First-principles data

## tetragonal ScZrBi (I4/mmm, #139)
DFT (PBEsol) results
ρ_calc: 8.18 g cm⁻³
energy relative to competing phases: -21 meV atom⁻¹
DOS at the Fermi level: 1.05 per eV per atom

## tetragonal ZnIn₂SnP₄ (I4̄, #82)
r2SCAN meta-GGA results
ρ_calc: 4.62 g cm⁻³
energy relative to competing phases: 3 meV atom⁻¹
cohesive energy: 3.21 eV per atom

## orthorhombic KTb₂CuTe₄ (Cmcm, #63)
r2SCAN meta-GGA results
ρ_calc: 6.12 g cm⁻³
energy relative to competing phases: 5 meV atom⁻¹

## tetragonal lanthanum copper oxysulfide (LaCuOS) (P4/nmm, #129)
r2SCAN meta-GGA results
ρ_calc: 6.15 g cm⁻³
energy relative to competing phases: -21 meV atom⁻¹
cohesive energy: 5.67 eV per atom
experimental value: density = 6.14 g/cm³ (measured density)

## tetragonal Co₃Zn₅ (P4/mmm, #123)
r2SCAN meta-GGA results
ρ_calc: 8.35 g cm⁻³
energy relative to competing phases: 61 meV atom⁻¹
cohesive energy: 2.70 eV per atom
DOS at the Fermi level: 0.27 per eV per atom

## monoclinic ordered ZnSnAs₀.₅P₁.₅ (C2, #5)
r2SCAN meta-GGA results
ρ_calc: 4.79 g cm⁻³
energy relative to competing phases: 3 meV atom⁻¹
cohesive energy: 3.08 eV per atom

## rhombohedral La₆UO₁₂ (R3̄, #148)
r2SCAN meta-GGA results
ρ_calc: 6.62 g cm⁻³
energy relative to competing phases: -54 meV atom⁻¹
cohesive energy: 7.06 eV per atom

## Cd5Te4S (I-4)
r2SCAN meta-GGA results
ρ_calc: 5.57 g cm⁻³
energy relative to competing phases: 13 meV atom⁻¹
cohesive energy: 2.34 eV per atom

## rhombohedral Sc₃GaS₆ (R3, #146)
r2SCAN meta-GGA results
ρ_calc: 3.22 g cm⁻³
energy relative to competing phases: 103 meV atom⁻¹
cohesive energy: 5.01 eV per atom

## tetragonal BaAgInSn₂ (I4mm, #107)
r2SCAN meta-GGA results
ρ_calc: 6.91 g cm⁻³
energy relative to competing phases: 7 meV atom⁻¹
cohesive energy: 3.21 eV per atom
DOS at the Fermi level: 0.37 per eV per atom

## hexagonal SrAs₂O₆ (P6₃/mcm, #193)
r2SCAN meta-GGA results
ρ_calc: 4.94 g cm⁻³
energy relative to competing phases: -94 meV atom⁻¹
cohesive energy: 4.67 eV per atom

## hexagonal Mg₂Tl (P6̄2m, #189)
r2SCAN meta-GGA results
ρ_calc: 6.12 g cm⁻³
energy relative to competing phases: -5 meV atom⁻¹
cohesive energy: 1.90 eV per atom
DOS at the Fermi level: 0.34 per eV per atom
experimental value: Mg2Tl (Fe2P type, P-62m): density = 6.05 g/cm³ (powder, X-ray density)